{"compound": "atomic H adsorbed on Rh(111) precovered with 2.5 (Cp) per nm²", "system": "1.57 nm² cell", "method": "rev-vdW-DF2", "remark": "this method missed its lab check on clean surfaces", "formation energy with H2(g) as the reference state [eV]": -0.45}
{"compound": "a free-standing (011) film of 8 cation layers cut from monoclinic (P21/c) HfO2", "system": "with 1 × (O added as a peroxide) on each face per 37 Å² cell", "method": "PBEsol on r²SCAN+rVV10 geometries", "remark": "not checked against measurements", "surface energy γ (mean of both faces, relative to the crystal and free O2 at 0 K) [J m⁻²]": 1.64, "E_rel w.r.t. monoclinic P21/c bulk and O2(g) at 0 K [meV per cation]": 476.1, "oxygen adsorption energy E_ads per adatom in the peroxo configuration, with respect to the clean film and O2 (exothermic if negative) [eV]": 0.006, "absolute vacuum-level difference between the two surfaces [eV]": 0.00}
{"compound": "gaseous SnClBr3", "system": "name: tribromochlorotin", "method": "ωB97M-V//ωB97X-D3(BJ)", "remark": "not checked against measurements", "VIE [eV]": 11.08, "adiabatic ionization energy (AIE) [eV]": 10.39, "electron affinity at the fixed neutral geometry [eV]": 1.50, "adiabatic electron affinity (EA_a) [eV]": 2.56, "vertical detachment energy of the anion [eV]": 3.56}
{"compound": "IrO2", "space_group": "P4_2/mnm, no. 136", "system": "one F atom captured by the O monovacancy, F coordination: 3 Ir + 1 O", "method": "PBEsol on rescaled r²SCAN geometries", "remark": "not checked against measurements", "binding energy of interstitial fluorine to the vacancy excluding ZPE (positive for attraction) [eV]": 4.78, "F–vacancy binding energy (relative to interstitial F, positive for attraction, with r2SCAN ZPE correction) [eV]": 4.79}